[DD-PBE0 on HSE06 geometries] alpha-Al₂O₃, N-C pair (NO–CO), charge +1, spin 1, about C1 symmetry, nucleus: Al with 4 O at 1.75 to 2.18 Å, 1 N at 1.90 Å and 1 C at 2.02 Å, 2.02 Å from the atom with the most spin (remark: the ground state is unsure): Voronoi atomic spin population ρ = 0.060 electrons
[r2SCAN on HSE06 geometries] β-Si₃N₄, H-C pair (Hᵢ–C_Si), charge 0, spin 1/2, about Cs symmetry, nucleus: Si with 4 N at 1.72 to 1.77 Å, 2.72 Å from the atom with the most spin, mean of 2 alike (remark: this charge is never the stable one): Voronoi atomic spin population ρ = 0.009 electrons
[r2SCAN on HSE06 geometries] diamond cubic Si, Os at an interstitial site (Osᵢ), charge -1, spin 1/2, about D2d symmetry, nucleus: Si with 4 Si at 2.30 to 2.35 Å, 4.77 Å from the atom with the most spin, mean of 4 alike: Voronoi atomic spin population ρ = 0.001 electrons
[DD-PBE0 on HSE06 geometries] wurtzite GaN (P63mc), Cr on Ga's site, charge +1, spin 1, about C3v symmetry, nucleus: Ga with 4 N at 1.94 to 1.95 Å, 5.52 Å from the atom with the most spin, mean of 3 alike: Voronoi atomic spin population ρ = 0.000 electrons